{"formula": "Al2MgTe4", "sg": "P-42m", "xc": "PET-OMat-S (machine-learned potential)", "volume per atom [Å³/atom]": 33.2}
{"formula": "Ni3La2Ge", "sg": "P-6m2", "xc": "DFT-PBEsol", "volume per atom [Å³/atom]": 19.4}
{"formula": "Cs2FBr", "sg": "R-3m", "xc": "SG4", "volume per atom [Å³/atom]": 36.0}
{"formula": "ordered HgSi0.5Ge0.5P2", "sg": "I-4", "xc": "DFT-r2SCAN", "volume per atom [Å³/atom]": 21.8}
{"formula": "Al3MoHf2", "sg": "R-3m", "xc": "rMS-RPBEl", "volume per atom [Å³/atom]": 17.6}
{"formula": "AgSb2Sn", "sg": "P4mm", "xc": "DFT-HSE06", "volume per atom [Å³/atom]": 24.4}
{"formula": "GaAgPt2", "sg": "I4/mmm", "xc": "DFT-HSE06", "volume per atom [Å³/atom]": 15.3}
{"formula": "ordered Ga0.75Al0.25As0.5Sb0.5", "sg": "Pmm2", "xc": "MACE-MPA-0+D3(BJ) (machine-learned potential)", "volume per atom [Å³/atom]": 25.6}